Simulation summary

Hg3Zn2Te5 (R3m); LDA (remark: doubtful: it includes the strain energy of another functional's geometry); formation energy: -0.20 eV per atom